r²SCAN+rVV10 run on initially bare rutile SnO2(110), after replacing 7.0 O per nm² by 2 Cl each, 1.29 nm² cell (remark: a rebuilt layer, which a real surface needn't reach; from a provisional projection; sensitive to the slab's thickness) finished: mean ICOHP per Cl–Sn bond, added Cl with 1 Sn neighbours = -5.64 eV, ⟨ICOBI⟩(Cl–Sn), added Cl, CN_Sn = 1 = 0.78